DFT results

DFT-r2SCAN predicts that ZnSe2 [P-421m] has an E_f of -0.47 eV atom⁻¹.
DFT-r2SCAN predicts that Sc₄Ge₃O₁₂ [P1̄] has an E_f of -2.84 eV atom⁻¹.